ωB97X-D3(BJ) predicts that the product complex of the gas-phase silylation Al(N(CH3)2)3 + SiH4 → Al(N(CH3)2)2(SiH3) + HN(CH3)2 (multiplicity: singlet) has a scissile Al–N bond distance of 2.06 Å, an Al-N Mayer bond order (bond broken by the reaction) of 0.53, a scissile H–Si bond distance of 3.39 Å, a H-Si Mayer bond order (bond broken by the reaction) of 0.00, an Al-Si bond distance (bond that forms during the reaction) of 2.46 Å and a Mayer bond order (MBO) of the Al–Si bond created during the reaction of 0.95.

ωB97X-D3(BJ) predicts that gaseous Al(NEt2)2⁺ (singlet, cation of: bis(diethylamido)aluminium) has an Al–N interatomic distance (central atom to ligand) of 1.728 Å and a N–Al–N interatomic angle of 167 °.

ωB97X-D3(BJ) predicts that the reactant complex of the gas-phase ligand exchange Nb((CH3)3CN)(N(CH3)2)3 + AlH3 → NbH((CH3)3CN)(N(CH3)2)2 + AlH2(N(CH3)2) (multiplicity: singlet) has an Al-N bond distance (bond that forms during the reaction) of 3.71 Å and a Mayer bond order (MBO) of the Al–N bond created during the reaction of 0.00.

ωB97X-D3(BJ) predicts that the reactant complex of the gas-phase ligand exchange Sn(N(CH3)2)4 + AlH3 → SnH(N(CH3)2)3 + AlH2(N(CH3)2) (singlet) has an Al-N bond distance (bond that forms during the reaction) of 1.97 Å and a Mayer bond order (MBO) of the Al–N bond created during the reaction of 0.58.

ωB97X-D3(BJ) gives the transition state of the gas-phase ligand exchange Cu(iPr-amd) + AlH(CH3)2 → CuH + Al(iPr-amd)(CH3)2 (singlet path, step 2 of 2; iPr-amd: N,N'-diisopropylacetamidinate) an Al-N bond distance (bond that forms during the reaction) of 1.91 Å and a Mayer bond order (MBO) of the Al–N bond created during the reaction of 0.94.

ωB97X-D3(BJ) predicts that the reactant complex of the gas-phase ligand exchange Ti(N(CH3)2)2Cl2 + AlH3 → TiH(N(CH3)2)Cl2 + AlH2(N(CH3)2) (multiplicity: singlet) has an Al-N bond distance (bond that forms during the reaction) of 3.42 Å and a Mayer bond order (MBO) of the Al–N bond created during the reaction of 0.00.

ωB97X-D3(BJ) predicts that the protonolysis reaction AlCl3 + (CH3)2NNH2 → Al(CH3N(CH3)NH)Cl2 + HCl in the gas phase has a r_Al–N (new bond in product 1) of 1.79 Å, a MBO(Al–N) for the new bond in the first product of 1.52, an Al Hirshfeld charge (first product) of 0.48 e, a d(H–Cl) of the new bond in the second product of 1.28 Å and a second-product Mayer bond order for the newly created H–Cl bond of 0.99.

ωB97X-D3(BJ) gives the gas-phase reaction Al(CH3)3 + Si(NH2)4 → Al(NHSi(NH2)3)(CH3)2 + CH4 (second reactant: a molecular model of an amino group; surface modeled: silicon nitride) (remark: the new group bends back onto the metal, which a surface may not allow) a r_Al–N (new bond in product 1) of 1.86 Å, a MBO(Al–N) for the new bond in the first product of 0.82 and an Al Hirshfeld charge (first product) of 0.47 e.

B3LYP-D4/C-PCM gives the transition state in the aqueous cleavage of the Al-N bond of Al(OH)2(H2O)-NHAl(OH)2(H2O) (a cluster model of AlN) by water (3 further explicit waters, in pure water, hydrolysis; at this point: Al-N breaks) an Al(central)–N(leaving) bond length of 3.114 Å and an imaginary frequency magnitude of 82 cm⁻¹.

ωB97X-D3(BJ) gives gaseous Al(NEt2)⁺ (doublet, cation of: (diethylamido)aluminium) a distance between Al and N of 1.739 Å.

B3LYP-D4/C-PCM gives the intermediate species in Al–N bond rupture via H3PO4 attack on Al(OH)2(H2O)-NHAl(OH)2(H2O) (a molecular model of AlN) in aqueous medium (3 further explicit waters, etchant at 1 mol/L, a path on which the metal first binds the new group; at this point: with the bond whole and a new group other than water on the metal) an Al(central)–N(leaving) bond length of 1.931 Å.

ωB97X-D3(BJ) gives gaseous Al(NMe2)3⁻ (doublet, anion of: tris(dimethylamido)aluminium) (remark: the ion is at best metastable) an Al–N interatomic distance (central atom to ligand) of 1.847 Å and a N–Al–N interatomic angle of 110 °.

B3LYP-D4/C-PCM gives the third transition state in the aqueous cleavage of the Al-N bond of Al(OH)2(H2O)-NHAl(OH)2(H2O) (a cluster model of AlN) by HF2⁻ with NH4⁺ (3 further explicit waters, etchant at 1 mol/L, its parts already together, a path on which the metal first binds the new group; at this point: Al-N breaks) an Al(central)–N(leaving) bond length of 3.201 Å and an imaginary frequency magnitude of 140 cm⁻¹.

ωB97X-D3(BJ) gives the reactant complex of the gas-phase ligand exchange Ru(Me-amd)2(CO)2 + AlH3 → RuH(Me-amd)(CO)2 + AlH2(Me-amd) (singlet; Me-amd: N,N'-dimethylacetamidinate) an Al-N bond distance (bond that forms during the reaction) of 2.02 Å and a Mayer bond order (MBO) of the Al–N bond created during the reaction of 0.50.

ωB97X-D3(BJ) gives the protonolysis reaction Al(CH3)2Cl + (CH3)2NNH2 → Al(CH3N(CH3)NH)(CH3)2 + HCl in the gas phase a r_Al–N (new bond in product 1) of 1.84 Å, a MBO(Al–N) for the new bond in the first product of 1.35, an Al Hirshfeld charge (first product) of 0.50 e, a d(H–Cl) of the new bond in the second product of 1.28 Å and a second-product Mayer bond order for the newly created H–Cl bond of 0.99.

ωB97X-D3(BJ) predicts that an intermediate of the gas-phase ligand exchange Nb(N(CH3)2)5 + AlH3 → NbH(N(CH3)2)4 + AlH2(N(CH3)2) (singlet, both breaking and forming bonds present) has an Al-N bond distance (bond that forms during the reaction) of 1.92 Å and a Mayer bond order (MBO) of the Al–N bond created during the reaction of 0.67.

ωB97X-D3(BJ) predicts that the gas-phase ligand exchange Al(N(CH3)2)3 + AlH3 → AlH(N(CH3)2)2 + AlH2(N(CH3)2) has an Al–N interatomic distance for the bond that reacts in the first reactant of 1.78 Å, a Mayer bond order of the reacting Al-N bond in the first reactant of 1.11, an Al partial charge in the first reactant (Hirshfeld scheme) of 0.58 e, a bond distance d(Al–H) (reactant 2, reacting bond) of 1.59 Å, a Mayer bond index for the Al-H bond that reacts in the second reactant of 0.95 and a Hirshfeld partial charge on the Al atom of the second reactant of 0.49 e.

ωB97X-D3(BJ) gives gaseous Al(NEt2)2⁻ (singlet, anion of: bis(diethylamido)aluminium) an Al–N interatomic distance (central atom to ligand) of 1.893 Å and a N–Al–N interatomic angle of 101 °.

ωB97X-D3(BJ) predicts that gaseous Al(NEt2)2 (name: bis(diethylamido)aluminium) has an Al–N interatomic distance (central atom to ligand) of 1.797 Å and a N–Al–N interatomic angle of 119 °.

B3LYP-D4/C-PCM predicts that TS2 of the aqueous Al(OH)2(H2O)-NHAl(OH)2(H2O) + F⁻ reaction (Al–N cleavage, cluster model of AlN) (3 further explicit waters, etchant at 1 mol/L, a path on which the metal first binds the new group; at this point: Al-N breaks) has an Al(central)–N(leaving) bond length of 2.864 Å and an imaginary frequency magnitude of 116 cm⁻¹.

ωB97X-D3(BJ) gives gaseous Al(NH3) (name: amminealuminium) (remark: a structure keeps a stray imaginary mode) a distance between Al and N of 2.286 Å.

B3LYP-D4/C-PCM predicts that TS2 for Al–N bond cleavage in Al(OH)2(H2O)-NHAl(OH)2(H2O) (AlN cluster model) by aqueous H2PO4⁻ (3 further explicit waters, etchant at 1 mol/L, a path on which the metal first binds the new group; at this point: Al-N breaks) has an Al(central)–N(leaving) bond length of 2.908 Å and an imaginary frequency magnitude of 108 cm⁻¹.

B3LYP-D4/C-PCM predicts that the intermediate species in Al–N bond rupture via HCl attack on Al(OH)2(H2O)-NHAl(OH)2(H2O) (a molecular model of AlN) in aqueous medium (3 further explicit waters, etchant at 1 mol/L, its parts already together, a path on which the metal first binds the new group; at this point: with the bond whole and a new group other than water on the metal) has an Al(central)–N(leaving) bond length of 1.922 Å, an Al-Cl bond length (entering group) of 2.215 Å and an angle subtended at the central atom by the added group and the leaving group of 114 °.

ωB97X-D3(BJ) gives the product complex of the gas-phase ligand exchange Cu(iPr-amd) + Al(CH3)2Cl → CuCl + Al(iPr-amd)(CH3)2 (singlet; iPr-amd: N,N'-diisopropylacetamidinate) an Al-N bond distance (bond that forms during the reaction) of 1.91 Å and a Mayer bond order (MBO) of the Al–N bond created during the reaction of 1.44.

PBE0-D3(BJ) gives gaseous Al(NCO)3 a R(Al-N), central atom-ligand of 1.743 Å, an IAO atomic charge at the Al center of 1.44 e and a QTAIM charge on the central Al of 2.53 e.

ωB97X-D3(BJ) predicts that the reactant complex of the gas-phase ligand exchange Ta((CH3)3CN)(N(CH3)2)3 + AlH3 → TaH((CH3)3CN)(N(CH3)2)2 + AlH2(N(CH3)2) (multiplicity: singlet) has an Al-N bond distance (bond that forms during the reaction) of 3.74 Å and a Mayer bond order (MBO) of the Al–N bond created during the reaction of 0.00.

ωB97X-D3(BJ) predicts that gaseous Al(NEtMe)3⁻ (doublet, anion of: tris(ethylmethylamido)aluminium) (remark: the ion is at best metastable) has an Al–N interatomic distance (central atom to ligand) of 1.853 Å, a minimum N-Al-N angle of 106 ° and a maximum N-Al-N angle of 111 °.

ωB97X-D3(BJ) predicts that gaseous Al(NMe2)2 (name: bis(dimethylamido)aluminium) has an Al–N interatomic distance (central atom to ligand) of 1.793 Å and a N–Al–N interatomic angle of 119 °.

B3LYP-D4/C-PCM predicts that the second intermediate in the aqueous cleavage of the Al-N bond of Al(OH)2(H2O)-NHAl(OH)2(H2O) (a cluster model of AlN) by HF2⁻ with NH4⁺ (3 further explicit waters, etchant at 1 mol/L, its parts already together, a path on which the metal first binds the new group; at this point: with the bond whole and a new group other than water on the metal) has an Al(central)–N(leaving) bond length of 2.025 Å.

ωB97X-D3(BJ) predicts that the gas-phase ligand exchange AlCl3 + Al(N(CH3)2)3 → Al(N(CH3)2)Cl2 + Al(N(CH3)2)2Cl has a r_Al–N (new bond in product 1) of 1.75 Å, a MBO(Al–N) for the new bond in the first product of 1.25, an Al Hirshfeld charge (first product) of 0.55 e, a d(Al–Cl) of the new bond in the second product of 2.10 Å, a second-product Mayer bond order for the newly created Al–Cl bond of 1.13 and an Al Hirshfeld charge (product 2) of 0.57 e.

ωB97X-D3(BJ) gives the transition state of the gas-phase ligand exchange Ta((CH3)3CN)(N(CH3)2)3 + AlH3 → TaH((CH3)3CN)(N(CH3)2)2 + AlH2(N(CH3)2) (reaction step 2 of 2 on the singlet potential energy surface) an Al-N bond distance (bond that forms during the reaction) of 1.93 Å and a Mayer bond order (MBO) of the Al–N bond created during the reaction of 0.69.